Calculated properties

At the PET-OMAD-S (machine-learned potential) level, the ZnCaPH(11-20) surface [P63mc, #186] (7.9 Å slab) shows a specific surface energy of 0.80 J/m^2.
At the r²SCAN level, a neutral C vacancy (next to 3 Mo and 3 W) in W3MoC4 [P-6m2] (32-atom cell) shows a mean radial displacement of the defect's first coordination shell (positive outward) of 0.015 angstrom and a maximum host-atom displacement of 0.031 angstrom.
At the r²SCAN+rVV10 level, a neutral Fe vacancy in Be12Fe [I4/mmm] (52-atom cell) shows a density of states within about 0.4 eV of the Fermi energy of 0.169 states/eV per atom.
At the HSEsol level, the (001) surface of La6ZnGa5 [Immm] (7.9 Å film) shows a WF of 3.43 eV.